First-principles data

According to r2SCAN+rVV10, a vacant O site at the 180° domain wall lying in the (100) plane of the polar o-phase (Pca2₁) of HfO2 (no sign change of the tetragonal X2⁻ mode, polar layers in register, net charge +2, defect at fractional position (0.25, 0.25, 0.25) of the nonpolar parent, O site with CN = 4, wall area 51 Å² per defect) (remark: not checked against measurements; the fixed cell favours places midway through a step; uncorrected for its images' field, which can attract the wall) has an Eb to the domain wall (positive if attractive) of 0.304 eV.